DFT results

crystal; space group; method; result
C10H11F3O2S; P2_1, No. 4; r²SCAN+rVV10; "b-axis hole mass m_h,b 2.5 mₑ; hole effective mass along c 3.2 mₑ; m_h* normal to the bc plane 28 mₑ"
Ca3SeS2; Immm, No. 71; r2SCAN; "a-axis hole mass m_h,a 0.48 mₑ; hole effective mass along c 0.93 mₑ; b-axis hole mass m_h,b 1.2 mₑ"